DFT results

r2SCAN+rVV10//rev-vdW-DF2 predicts that CpM(cyclo[CH2CH2CHCHCH2CHCHCH]) with M = Rh on Rh(100) (remark: the same calculation in rev-vdW-DF2 missed its lab check; an adsorbate's ring lies on the surface, and has nearly left its metal) has a formation energy relative to Rh(s), CH4(g) and H2(g) of 11.74 eV.